DFT results

| formula | space group | system | method | remark | result | lab value |
|---|---|---|---|---|---|---|
| C54-Si$_{2}$Ti | - | (100) face, 3.6 Å film | LDA | doubtful: it includes the strain energy of another functional's geometry | surface energy per unit area 2.24 J/m² | - |
| STe$_{2}$ | C2 | Sb-on-Te substitution, 1 in 16 | PBEsol | - | substitution energy E$_{sub}$ -0.03 eV | - |
| zinc blende GaP | - | neutral P-on-Ga antisite defect, 32-atom cell | HSE06@PBE | - | computed max. energy gap near E$_{F}$ 0.958 eV; computed electronic gap between occupied and empty levels 0.528 eV | undoped GaP (zincblende, F-43m): band gap 2.25 eV (300 K) |
| Cu$_{2}$InO$_{4}$Sc | C2/m | under -0.75% of biaxial strain in the (001) plane (on the ordered crystal's own axes) | HSE06 | - | computed max. energy gap near E$_{F}$ 2.601 eV; computed electronic gap between occupied and empty levels 2.601 eV | - |
| AsGaInN | P3m1 | (11$\bar{2}$0) face, 5.6 Å film | PET-MAD-S 1.6 (machine-learned potential) | - | surface energy per unit area 0.70 J/m² | - |
| Hf$_{2}$N$_{3}$Zr$_{2}$ | R3m | (11$\bar{2}$0) face, 8.0 Å film | PBE | - | mean NN distance 2.144 angstrom; vertical distance between the film's topmost and bottommost nuclei 6.559 angstrom; shortest interatomic contact 2.034 angstrom | - |
| Mg2ZnO3 | I4/mmm | (001) surface, 19.0 Å film | PBEsol | - | computed minimum direct band gap 3.196 eV | - |
| NbMoAlC | P-6m2 | neutral Mo vacancy, 32-atom cell | LAK | - | density of states within about 0.4 eV of the Fermi energy 0.368 states/eV per atom | - |
| B$_{6}$Y | Pm$\bar{3}$m | (111) face, 9.5 Å film | PET-OMat-S (machine-learned potential) | - | surface energy per unit area 1.43 J/m² | - |
| GaAlP2 | R3m | (11-20) surface, 3.9 Å film | PBE | - | ionization potential 5.82 eV | - |
| Hf$_{2}$S$_{2}$Se$_{4}$Zr | Cm | ultrathin sheet, 2 layers | optB88-vdW | doubtful | E$_{vac}$ − E$_{CBM}$ 5.34 eV | - |
| BN | - | Sn-on-B substitution in a sheet, under +1.6% of biaxial strain in its plane, 1 in 16 | PBEsol | - | net spin magnetisation per cell 1 Bohr magnetons; largest local magnetic moment (spin contribution) 0.278 Bohr magnetons | - |